Computed values

ScCdAg2 (P4mm) by PBEsol → bulk resistivity at room temperature 21 μΩ·cm
tetragonal AuAg4 intermetallic (I4/m), at a pressure of 5 GPa by PET-OMat-S (machine-learned potential) (remark: without LO-TO splitting) → top zone-centre optical mode 159 cm^-1
monoclinic CdZn3SeTe2S (Pm) by r²SCAN+SOC → CBM effective mass 0.13 m0
monoclinic Mg2Zn3CdSe2Te4 (C2) by HSE06 (remark: doubtful: it includes the strain energy of another functional's geometry) → energy of mixing ΔE_mix (reference states: MgZn2SeTe2 and MgCd2SeTe2, both in space group Imm2) 4.818 meV/atom
Si7C (Pmm2), +1.2% uniaxial strain along [010] by LDA → atomic volume 17 A^3/atom
tetragonal K2NaLiSe2 (potassium sodium lithium selenide) (P-4m2) by r²SCAN → atomic volume 27 A^3/atom
tetragonal In5GaP6 (indium gallium phosphide) (P-4m2) by r²SCAN → lattice parameter a 4.119 Å, unit-cell parameter c 17.54 Å, density 4.631 g cm⁻³, average distance from each atom to its closest neighbor 2.515 Å
cubic CaYAgGa intermetallic (F-43m) by r²SCAN → bulk resistivity at room temperature 32 μΩ·cm
orthorhombic Ca2Zn2In intermetallic (Immm) by HSEsol → near-Fermi-level density of states (DOS, window half-width ≈ 0.2 eV) 0.381 states/eV per atom
zircon-type LaVO4, +1% uniaxial strain parallel to [001] by PBEsol → mean lateral strain ε_lat -0.318 %
tetragonal Ru2Si3 (ruthenium silicide) (I4/mmm), at the lattice parameters of Ru2Al3 by PBEsol+DMFT → long-time d-shell moment in the paramagnet (maximum over sites) 0.228 Bohr magnetons, maximum equal-time d-shell moment 1.449 Bohr magnetons, mass enhancement m*/m 1.275
rhombohedral Pb2MgSnTe4 (lead magnesium tin telluride) (R3m), +1% (11-20) biaxial strain by r²SCAN (remark: without LO-TO splitting) → top zone-centre optical mode 198 cm^-1
hexagonal Ca3ZnAl3Ga2 intermetallic (P-62m) by SevenNet-0 (machine-learned potential) → lowest zone-centre optic mode frequency (negative when imaginary) 90.79 cm^-1
monoclinic Na2YBiTe3Se (Pm), -1% (010) biaxial strain by HSE06 → calculated direct band gap 2.266 eV
cubic Zn3Y intermetallic (Pm-3m) by rev-vdW-DF2 → lowest zone-centre optic mode frequency (negative when imaginary) 56.03 cm^-1
trigonal InAl2NP2 (P3m1) by r²SCAN → lattice parameter a 3.758 Å, unit-cell parameter c 9.135 Å, density 3.638 g cm⁻³, average distance from each atom to its closest neighbor 2.166 Å, minimum first-shell coordination distance d_min of P 2.327 Å, maximum distance from P to its first-shell neighbors 2.541 Å
monoclinic Nb4AsP3 (C2), +1.5% biaxial strain in (001), no Poisson relaxation by optB88-vdW → near-Fermi-level density of states (DOS, window half-width ≈ 0.2 eV) 0.147 states/eV per atom
orthorhombic TaNb3Ru2 intermetallic (Amm2) by rev-vdW-DF2 (remark: doubtful: it includes the strain energy of another functional's geometry) → E_form -0.2 eV atom⁻¹
orthorhombic Zr2PtAl3 intermetallic (Cmmm) by r²SCAN → calculated band gap 0.0 eV
rhombohedral CsKPdH2 (cesium potassium palladium hydride) (R3m) by PET-OMat-S (machine-learned potential) → atomic volume 30 A^3/atom
triclinic Cs2KLa3Te5Se (P1) by PET-MAD-S 1.6 (machine-learned potential) → Voigt–Reuss–Hill shear modulus 15.98 GPa, Young's modulus (Voigt–Reuss–Hill average) 40.13 GPa, highest zone-center phonon frequency of the computed cell 136.9 cm^-1, energy of mixing ΔE_mix (reference states: Cs2KLa3Te6 and Cs2KLa3Se6, both in space group C2/m) 2.725 meV/atom, ν_VRH 0.256, longitudinal acoustic velocity (polycrystalline average) 3.165 km s⁻¹
orthorhombic KAuS2 (potassium gold sulfide) (Pmmm) by LDA → E_form -0.6 eV atom⁻¹
cubic As3BN4 (P-43m), at the lattice parameters of In3BN4 by rev-vdW-DF2 (remark: without LO-TO splitting) → top zone-centre optical mode 687 cm^-1
orthorhombic Ti2TaC3 (titanium tantalum carbide) (Immm) by r²SCAN → total EPC strength λ 0.464, average distance an electron travels between collisions at room temperature 7.507 nm
tetragonal Sr2TiPtO6 (strontium titanium platinum oxide) (I4/m) by RPA@r²SCAN → E_form -2.5 eV atom⁻¹
rhombohedral NaHF2 (R-3m) by PBEsol → calculated band gap 6.9 eV
orthorhombic TiNb3Pd8 intermetallic (Immm) by PBEsol (remark: doubtful: the cell and its end members may not have kept one structure) → energy of mixing ΔE_mix (reference states: NbPd2 and TiPd2, both in space group I4/mmm) -7.523 meV/atom
monoclinic ZrVS4 (zirconium vanadium sulfide) (Cm), at the lattice parameters of ZrMoS4 by r²SCAN+D3(BJ) → average distance from each atom to its closest neighbor 2.420 Å, V-site bond length averaged over the 6 nearest neighbours 2.401 Å
tetragonal BaMgO2 (barium magnesium oxide) (P4/nmm) by rigid-ion Morse (force field) → atomic volume 15 A^3/atom
orthorhombic Y2Ir2Cu intermetallic (Immm), -1.5% uniaxial strain parallel to [010] by PBEsol → near-Fermi-level density of states (DOS, window half-width ≈ 0.2 eV) 0.639 states/eV per atom, strain-induced change in total energy 1.920 meV/atom, uniaxial stress σ (positive in tension) -2.114 GPa
rhombohedral InAl5N4As2 (R3), +1.6% (0001) biaxial strain by PBEsol → strain-induced change in total energy 6.071 meV/atom, average in-plane stress (σxx + σyy)/2 (tensile > 0) 3.767 GPa
monoclinic RbHS (P2_1/m) by HISS+SOC → calculated band gap 4.7 eV